compound, system, method, remark, ΔWF upon coating [eV]
clean Pt(111) single-crystal surface, "ordered monolayer of the amine C6H7N (R-NH2 → RNH2*, R = phenyl), areal density 5 nm⁻², 2-molecule supercell", BEEF-vdW on rev-vdW-DF2 geometries, this kind of calculation missed its lab check; such changes were mostly too negative; not every molecule is bonded to the surface, -2.00